First-principles data

the aqueous cleavage of the Si-O bond of SiF3-OPO(OH)2 (a cluster model of phosphosilicate glass) by HF2⁻, 3 further explicit waters, etchant at 1 mol/L, associative path by ωB97M-V/SMD//B3LYP-D4 (remark: this method missed its lab check) => ΔE‡_elec(gas) contribution to ΔG‡ (25 °C) 112.2 kJ/mol, solvation part of ΔG_act (continuum model, T = 25 °C) -81.1 kJ/mol, zero-point energy contribution to the Gibbs free energy of activation at 25 °C 1.3 kJ/mol, thermal enthalpy term ΔH‡_therm of the Gibbs energy of activation at 25 °C 1.3 kJ/mol, entropic contribution (−TΔS‡) to the Gibbs free energy of activation at 25 °C -3.0 kJ/mol
water attack on cluster-modeled Y2O3 (Y(OH)F(H2O)-OY(OH)2(H2O)) with Y-O bond rupture in aqueous solution, 3 extra explicit H2O, pure water, hydrolysis reaction by ωB97M-V/SMD//B3LYP-D4 (remark: this method missed its lab check; the metal has fewer neighbors than in many solids, so may react far more easily than its film; the metal may hold too few waters; ωB97M-V's barriers on metals are below measured ones; forms with a further bridge, which can be much lower, were left out) => ΔE‡_elec(gas) contribution to ΔG‡ (25 °C) 52.9 kJ/mol, solvation part of ΔG_act (continuum model, T = 25 °C) -13.3 kJ/mol, zero-point energy contribution to the Gibbs free energy of activation at 25 °C 1.6 kJ/mol, thermal enthalpy term ΔH‡_therm of the Gibbs energy of activation at 25 °C -6.1 kJ/mol, entropic contribution (−TΔS‡) to the Gibbs free energy of activation at 25 °C 13.0 kJ/mol
aqueous cleavage of the Si-H bond of Si(OSiH3)(SiH3)(OH)-H (a cluster model of silicon with oxygen) by HF2⁻, 3 extra explicit H2O, [etchant] = 1 M, associative pathway by ωB97M-V/SMD//B3LYP-D4 (remark: this method missed its lab check) => ΔE‡_elec(gas) contribution to ΔG‡ (25 °C) -85.3 kJ/mol, solvation part of ΔG_act (continuum model, T = 25 °C) 69.4 kJ/mol, zero-point energy contribution to the Gibbs free energy of activation at 25 °C 3.1 kJ/mol, thermal enthalpy term ΔH‡_therm of the Gibbs energy of activation at 25 °C -1.0 kJ/mol, entropic contribution (−TΔS‡) to the Gibbs free energy of activation at 25 °C 56.8 kJ/mol
Hf-O bond scission by aqueous OH⁻ in Hf(OH)3-OSi(OH)3 (a model cluster for Hf silicate), hydrolytic pathway, 1 M etchant, 3 added explicit waters by ωB97M-V/SMD//B3LYP-D4 (remark: this method missed its lab check; the metal has fewer neighbors than in many solids, so may react far more easily than its film; the metal may hold too few waters; ωB97M-V's barriers on metals are below measured ones; forms with a further bridge, which can be much lower, were left out) => ΔE‡_elec(gas) contribution to ΔG‡ (25 °C) 29.3 kJ/mol, solvation part of ΔG_act (continuum model, T = 25 °C) 23.0 kJ/mol, zero-point energy contribution to the Gibbs free energy of activation at 25 °C -0.4 kJ/mol, thermal enthalpy term ΔH‡_therm of the Gibbs energy of activation at 25 °C -4.0 kJ/mol, entropic contribution (−TΔS‡) to the Gibbs free energy of activation at 25 °C 7.4 kJ/mol
the aqueous cleavage of the Y-O bond of Y(OH)2(H2O)-OSi(OH)3 (a cluster model of a silicate of Y) by acid hydrolysis with H3O⁺, 3 further explicit waters, etchant at 1 mol/L, hydrolysis by ωB97M-V/SMD//B3LYP-D4 (remark: this method missed its lab check; the metal has fewer neighbors than in many solids, so may react far more easily than its film; the metal may hold too few waters; ωB97M-V's barriers on metals are below measured ones; forms with a further bridge, which can be much lower, were left out) => ΔE‡_elec(gas) contribution to ΔG‡ (25 °C) 62.5 kJ/mol, solvation part of ΔG_act (continuum model, T = 25 °C) -24.0 kJ/mol, zero-point energy contribution to the Gibbs free energy of activation at 25 °C -4.3 kJ/mol, thermal enthalpy term ΔH‡_therm of the Gibbs energy of activation at 25 °C -3.5 kJ/mol, entropic contribution (−TΔS‡) to the Gibbs free energy of activation at 25 °C 8.3 kJ/mol
aqueous oxidation of the Si-Si bond of Si(SiH3)(NH2)(OH)-SiH3 (a cluster model of silicon with nitrogen) by HO2⁻, extra explicit H2O: 3, etchant: 1 mol/L, reaction type: multistep oxidation by ωB97M-V/SMD//B3LYP-D4 (remark: this method missed its lab check) => ΔE‡_elec(gas) contribution to ΔG‡ (25 °C) 17.0 kJ/mol, solvation part of ΔG_act (continuum model, T = 25 °C) 5.4 kJ/mol, zero-point energy contribution to the Gibbs free energy of activation at 25 °C -1.2 kJ/mol, thermal enthalpy term ΔH‡_therm of the Gibbs energy of activation at 25 °C -1.7 kJ/mol, entropic contribution (−TΔS‡) to the Gibbs free energy of activation at 25 °C 4.8 kJ/mol
peracetic acid-mediated oxidation of the Si–H bond of Si(GeH3)2(OH)-H (a molecular model of SiGe) in water, extra explicit H2O: 3, etchant: 1 mol/L, reaction type: multistep oxidation by ωB97M-V/SMD//B3LYP-D4 (remark: this method missed its lab check) => ΔE‡_elec(gas) contribution to ΔG‡ (25 °C) 71.1 kJ/mol, solvation part of ΔG_act (continuum model, T = 25 °C) -23.1 kJ/mol, zero-point energy contribution to the Gibbs free energy of activation at 25 °C -0.5 kJ/mol, thermal enthalpy term ΔH‡_therm of the Gibbs energy of activation at 25 °C 1.0 kJ/mol, entropic contribution (−TΔS‡) to the Gibbs free energy of activation at 25 °C 53.1 kJ/mol
Ge–Sn bond oxidation in Ge(OH)3-SnH3 (GeSn cluster model) by aqueous H2O2, extra explicit H2O: 3, etchant: 1 mol/L, reaction type: multistep oxidation by ωB97M-V/SMD//B3LYP-D4 (remark: this method missed its lab check; probably too high, as this functional overestimates saddles with a long O-O bond) => ΔE‡_elec(gas) contribution to ΔG‡ (25 °C) -35.6 kJ/mol, solvation part of ΔG_act (continuum model, T = 25 °C) 107.6 kJ/mol, zero-point energy contribution to the Gibbs free energy of activation at 25 °C 0.3 kJ/mol, thermal enthalpy term ΔH‡_therm of the Gibbs energy of activation at 25 °C -3.0 kJ/mol, entropic contribution (−TΔS‡) to the Gibbs free energy of activation at 25 °C 59.9 kJ/mol
Si–N bond cleavage in Si(NH2)3-NHSi(CH3)3 (a cluster model of SiCN) by HF in aqueous solution, 3 extra explicit H2O, [etchant] = 1 M, associative pathway by ωB97M-V/SMD//B3LYP-D4 (remark: this method missed its lab check; probably overstates the barrier, as another protonated group would leave first; ωB97M-V's Si-N barriers are far below those from measured etch rates) => ΔE‡_elec(gas) contribution to ΔG‡ (25 °C) 37.0 kJ/mol, solvation part of ΔG_act (continuum model, T = 25 °C) 21.1 kJ/mol, zero-point energy contribution to the Gibbs free energy of activation at 25 °C -7.5 kJ/mol, thermal enthalpy term ΔH‡_therm of the Gibbs energy of activation at 25 °C -3.9 kJ/mol, entropic contribution (−TΔS‡) to the Gibbs free energy of activation at 25 °C 8.0 kJ/mol
aqueous cleavage of the Si-O bond of Si(OSi(OH)3)(OH)2-OSi(OH)3 (a cluster model of SiO2) by H3PO4, 3 extra explicit H2O, [etchant] = 1 M, associative pathway by ωB97M-V/SMD//B3LYP-D4 (remark: this method missed its lab check) => ΔE‡_elec(gas) contribution to ΔG‡ (25 °C) 10.6 kJ/mol, solvation part of ΔG_act (continuum model, T = 25 °C) -21.7 kJ/mol, zero-point energy contribution to the Gibbs free energy of activation at 25 °C 9.5 kJ/mol, thermal enthalpy term ΔH‡_therm of the Gibbs energy of activation at 25 °C -6.7 kJ/mol, entropic contribution (−TΔS‡) to the Gibbs free energy of activation at 25 °C 71.6 kJ/mol
cleavage of the Si–O bond in Si(CH3)3-OH, a molecular model of low-k organosilicate glass, by aqueous HF + H3O⁺, 1 M pre-complexed etchant, +3 explicit H2O, direct reaction, no adduct formed by ωB97M-V/SMD//B3LYP-D4 (remark: this method missed its lab check) => ΔE‡_elec(gas) contribution to ΔG‡ (25 °C) -51.7 kJ/mol, solvation part of ΔG_act (continuum model, T = 25 °C) 45.7 kJ/mol, zero-point energy contribution to the Gibbs free energy of activation at 25 °C 9.2 kJ/mol, thermal enthalpy term ΔH‡_therm of the Gibbs energy of activation at 25 °C 2.1 kJ/mol, entropic contribution (−TΔS‡) to the Gibbs free energy of activation at 25 °C 48.1 kJ/mol
In–P bond cleavage in In(OH)2(H2O)-PH2 (a cluster model of InP) by HF in aqueous solution, 3 additional explicit H₂O, etchant at 1 mol L⁻¹, path starting with binding of the new group at the metal center by ωB97M-V/SMD//B3LYP-D4 (remark: this method missed its lab check; the metal has fewer neighbors than in many solids, so may react far more easily than its film; the metal may hold too few waters; ωB97M-V's barriers on metals are below measured ones) => ΔE‡_elec(gas) contribution to ΔG‡ (25 °C) 181.7 kJ/mol, solvation part of ΔG_act (continuum model, T = 25 °C) -81.9 kJ/mol, zero-point energy contribution to the Gibbs free energy of activation at 25 °C -17.5 kJ/mol, thermal enthalpy term ΔH‡_therm of the Gibbs energy of activation at 25 °C 0.7 kJ/mol, entropic contribution (−TΔS‡) to the Gibbs free energy of activation at 25 °C -0.8 kJ/mol